Q: What does PBEsol+DMFT give for Pd3InSnSe2 (R-3m)?
A: The computed energy gap is 0.00 eV.

Task: estimate the rev-vdW-DF2 result for rhombohedral graphite (C) (R-3m) (at 4 GPa).
Answer: computed energy gap 0.00 eV
Experiment gives C (diamond II, Fd-3m) at ambient pressure a band gap of 5.47 eV.

Q: What does evGW@r2SCAN give for cubic HfAuIn (F-43m)?
A: The computed energy gap is 0.59 eV.

Q: What does LDA give for Zr4CoPd (I422)?
A: The computed energy gap is 0.00 eV.

Q: What does PBEsol+SOC give for cubic MgPtSi (F-43m)?
A: The computed energy gap is 0.00 eV.
Experimentally, MgPtSi (phase not stated) has a band gap of 0 eV (a metal, no gap).

Task: estimate the HISS+SOC result for C15 TiCo2 (Fd-3m).
Answer: computed energy gap 0.00 eV

Q: What does HSE06 give for Sc4AsS4 (I4/m)?
A: The computed energy gap is 0.00 eV.

Q: What does DD-RSH-CAM give for hexagonal Ca3BAsO3 (P63/mmc)?
A: The computed energy gap is 3.59 eV.